DFT results

Measurements on MgH2 (P42/mnm) find a formation enthalpy of -74.7 kJ/mol (from hydrogen absorption/desorption, DSC and Sieverts). With DFT (LDA), we obtain for cotunnite-type magnesium hydride a formation enthalpy of -0.25 eV atom⁻¹.
Calculations on yttrium pyrogermanate in C2/m, no. 12 with DFT (r2SCAN) yield a formation enthalpy of -2.84 eV atom⁻¹.
With DFT (r2SCAN), we obtain for SnPb3O6 in R-3, no. 148 a formation enthalpy of -1.30 eV atom⁻¹.
Calculations on YRbS2 in R3m, no. 160 with AM05 (remark: doubtful: it includes the strain energy of another functional's geometry) yield a formation enthalpy of -1.80 eV atom⁻¹.
With hybrid DFT (HSE06), we obtain for CdMgCa2Sr2As2Sb2 in Cm, no. 8 a formation enthalpy of -1.08 eV atom⁻¹.
Experimentally, CaI2 (P-3m1) has a formation enthalpy of -127.8 kcal/mol. Calculations on calcium iodide in P-62m, no. 189 with MACE-MPA-0 (machine-learned potential) yield a formation enthalpy of -1.61 eV atom⁻¹.
Calculations on MoNb in Pm-3m, no. 221 with DFT (r2SCAN) yield a formation enthalpy of -0.13 eV atom⁻¹.
With hybrid DFT (HSE06), we obtain for Ba2CaTaS6 in C2/m a formation enthalpy of -1.66 eV atom⁻¹.